Simulation summary

DFT (PBEsol) run on tetragonal AgAl4 (space group I4/mmm) finished: volume per atom = 16.2 Å³ per atom